In experiments on bulk KO3I (P1), the optical gap is 4.02 eV (single crystal, 298 K, optical absorption edge). We ran DFT (PBEsol) on the (010) facet of KO3I [P2_1/m] (9.6 Å thick film) and found that its calculated direct band gap is 3.438 eV.
When the (010) facet of In2AlBSb4 [Cm] (4.3 Å thick film) is calculated with HSE06 hybrid DFT, the calculated direct band gap is 1.804 eV.
We ran r2SCAN+D3(BJ) on a sheet of CrS2 [R3m] (1 layer) and found that its calculated direct band gap is 0.989 eV.
We ran SCAN+rVV10 on the (010) facet of InNbO4 [P2/c] (17.4 Å thick film) and found that its calculated direct band gap is 3.812 eV.